compound & space group & system & method & remark & D(E) averaged from about 0.2 eV below to about 0.2 eV above E_F [states/eV per atom] \\
\hline
F2 Ni2 O1 Se2 Sr2 & I4/mmm, no. 139 & under 12 GPa & r²SCAN & - & 0.490 \\
Pt3 S1 Se2 Te3 & P3m1, no. 156 & +3% axial strain in the [1-100] direction & r2SCAN+D3(BJ) & doubtful & 0.294 \\